DFT results

r²SCAN+SOC predicts that Sn2ZnY (P4/nmm) (+1% biaxial strain in the (001) plane) has a volume of 23.5 Å^3/atom.